## RuPSe (P21/c)
r2SCAN results
mean on site force constant (Ru): 316 N/m
mean on site force constant (P): 201 N/m
mean on site force constant (Se): 236 N/m

## tin(IV) pyrophosphate (P2_1/c, No. 14)
r2SCAN results
mean on site force constant (Sn): 465 N/m
mean on site force constant (P): 1040 N/m
mean on site force constant (O): 388 N/m